According to r2SCAN, an O atom (bonded to 3 Ga; 2.91 Å from the defect) (the higher in shift of 2 such) at interstitial H (charge -1; as H on metal; nearest metals Ga at 1.5 Å, Ga at 2.5 Å, Ga at 2.8 Å, Ga at 3.2 Å and Ga at 3.4 Å) in amorphous form of Ga₂O₃ (remark: not checked against measurements; a learned potential made the glass; usually not the lowest form at this charge; without the cell's charged background, about 0.2 eV higher per unit of positive charge; with the core hole its sign may differ) has an initial-state oxygen 1s core-electron binding energy minus its mean value in the film without defects of -0.03 eV and an O 1s BE shift (initial state only, same atom, defective minus pristine) of -0.50 eV.

According to r2SCAN, an O atom (bonded to 3 Ga; to 1 In and 2 Ga without the defect; 2.57 Å from the defect) at interstitial H (charge -1; as a hydroxyl; nearest metals Ga at 2.3 Å, Ga at 2.5 Å, Ga at 2.6 Å, Ga at 2.7 Å and Ga at 2.7 Å) in amorphous InGaO_x (In/Ga = 1/5) (remark: not checked against measurements; a learned potential made the glass; metals trap two of the electrons, and in HSE06 such forms are almost never as stable as charge +1; includes a lasting rearrangement of the glass; without the cell's charged background, about 0.2 eV higher per unit of positive charge; with the core hole its sign may differ) has an initial-state oxygen 1s core-electron binding energy minus its mean value in the film without defects of -0.08 eV and an O 1s BE shift (initial state only, same atom, defective minus pristine) of 0.48 eV.